DFT results

NaTlThCl₆ in P3̄1c; r2SCAN+rVV10; quadrupole coupling size (Cl): 5.70 MHz; highest NQR line (Cl): 3.11 MHz
CeCrGe3 in P63/mmc; r2SCAN; mean interband ε2 from 800 to 2500 nm: 28
HfTiSbP in P3̄m1; r2SCAN; wavelength (dip in reflectance): 520 nm; reflectance (dip in reflectance): 43 %
C₁₆H₃₂O₄ in P1̄; r2SCAN+rVV10 shifted to the HSE06 gap; refractive index at 589 nm (at 46° from a): 1.56; refractive index at 589 nm (at 44° from a): 1.58; refractive index at 589 nm (at 42° from c): 1.62
CaAu₆In₂ in C2/m; r2SCAN; states at the Fermi level per eV per atom of its element (Ca 3d): 0.24; states at the Fermi level per eV per atom of its element (Au 5d): 0.053; states at the Fermi level per eV per atom of its element (In 5s): 0.11; states at the Fermi level per eV per atom of its element (In 5p): 0.29
SrNiGa₆ in P4/mmm; r2SCAN; absorption of a small sphere in water (400 to 700 nm): 12 μm²/μm³; absorption of a small sphere in water (700 to 1350 nm): 6.0 μm²/μm³
KIrIO₆ in P312; HSE06; sizes of the largest moments within atomic spheres (Ir): 0.47 μB; sizes of the largest moments within atomic spheres (O): 0.13 μB
C₂H₆ClN₃OS in P2₁/c; r2SCAN+rVV10; mean electron effective mass: 5.70 m_e
KPuO₂(CO₃) in P6₃/mmc; r2SCAN+U; mean Bader charge (K): 0.89 e; mean Bader charge (Pu): 2.51 e; mean Bader charge (C): 2.36 e; mean Bader charge (O): -1.15 e
BaPd₆Ga₄ in P6̄m2; r2SCAN; electrons per atom (filled shells, Ga 4p): 2.1; band centre from the Fermi level (filled shells, Ga 4p): -3.51 eV
Mg₂Co₅SiB₂ in P4/mbm; r2SCAN; plasma frequency: 2.82 eV; rms Fermi velocity: 3.81 ×10⁵ m/s; resistivity times mean free path: 25.2 ×10⁻¹⁶ Ω m²; lowest plasma frequency: 2.36 eV; highest plasma frequency: 3.57 eV; resistivity times mean free path along best axis: 15.7 ×10⁻¹⁶ Ω m²
La2PTe in R3m; r2SCAN+rVV10; field gradient Vzz (P): 0.45 ×10²¹ V/m²; field gradient's asymmetry (P): 0.00; field gradient Vzz (Te): 2.83 ×10²¹ V/m²; field gradient's asymmetry (Te): 0.00
Ca₂La₂In₂N in I4₁/amd; r2SCAN; quadrupole coupling size (La): 137 MHz; highest NQR line (La): 29.3 MHz; field gradient Vzz (In): -12.4 ×10²¹ V/m²; field gradient's asymmetry (In): 0.23; quadrupole coupling size (In): 232 MHz; highest NQR line (In): 38.6 MHz
NiSc₆S₄ in Cmcm; r2SCAN; electrons per atom (filled shells, Ni 3d): 8.8; band centre from the Fermi level (filled shells, Ni 3d): -2.08 eV; electrons per atom (filled shells, Sc 3d): 1.9; band centre from the Fermi level (filled shells, Sc 3d): -2.72 eV; electrons per atom (filled shells, S 3p): 4.8; band centre from the Fermi level (filled shells, S 3p): -5.49 eV
C₁₇H₁₆O₂ in P2₁; r2SCAN+rVV10; energy above hull: 160 meV/atom; cohesive energy: 5.11 eV/atom; density: 1.36 g/cm³
TiIrPtAl in I4̄m2; r2SCAN; electrons per atom (filled shells, Al 3p): 2.4; band centre from the Fermi level (filled shells, Al 3p): -4.50 eV
Mn₂(PO₄)(P₂O₇) in P1̄; r2SCAN+U shifted to the HSE06 gap; refractive index at 589 nm (at 43° from a): 1.84; refractive index at 589 nm (at 45° from b): 2.25; refractive index at 589 nm (at 21° from c): 2.58
Li2MgSi in P-43m; r2SCAN; formation energy: -0.27 eV/atom
CaRh₂B₂ in Fddd; r2SCAN; bulk modulus: 162 GPa
C8H8N2O4 in P-1; r2SCAN+rVV10; mean electron effective mass: 2.80 m_e
Ca₄Pt₇Ge₆ in Im3̄m; r2SCAN; states at Fermi level with spin-orbit coupling: 0.32 per eV per atom
K2AgP in Cmcm; r2SCAN+rVV10; formation energy: -0.44 eV/atom
RbFeTiS₃ in Cmcm; r2SCAN; hole mass (along c): 0.45 m_e; hole mass (along a): 9.5 m_e; hole mass (along b): 45 m_e
Y₃Co₈ in Im3̄m; r2SCAN; plasma frequency: 2.03 eV; rms Fermi velocity: 2.16 ×10⁵ m/s; resistivity times mean free path: 31.3 ×10⁻¹⁶ Ω m²; spin polarisation of current: 65 %